We ran HSE06+D3 on cubic SiCl₄ [I4̄3m] and found that its calculated lowest direct band-gap energy E_dir is 7.677 eV, its elastic stiffness coefficient c11 is 2.41 GPa, its elastic stiffness coefficient c12 is 3.21 GPa and its elastic stiffness coefficient c44 is 3.23 GPa.

We ran HSE06 hybrid DFT on monoclinic Y₃Ru₂Zn₄ [C2/m] (+3% biaxial strain in (001), no Poisson relaxation) and found that its calculated energy gap is 0.00 eV.

We ran DFT-LDA on orthorhombic Hf₃Ni₄Ge₄ [Immm] and found that its average DOS within approximately ±0.4 eV of the Fermi level is 0.406 states/eV per atom.

When tetragonal LiYbTe₂ [P4/mmm] is calculated with r2SCAN meta-GGA, the configurational energy (R3̄m ordering taken as zero) is 102.4 meV atom⁻¹.

We ran r2SCAN meta-GGA on Y2CuAgSe4 [Pm] (-1.2% biaxial strain in the (001) plane) (remark: doubtful) and found that its electron band mass is 0.81 mₑ.

We ran rVV10 on trigonal HgInTeI [P3m1] (remark: without LO-TO splitting) and found that its maximum zone-center phonon frequency (no LO-TO splitting) is 182 cm^-1.

When orthorhombic NbCuAl [Imma] is calculated with r2SCAN meta-GGA, the ΔHf is -0.37 eV atom⁻¹.

When monoclinic CsInSe₂ [C2/c] is calculated with DFT (PBEsol), the ΔHf is -0.89 eV atom⁻¹.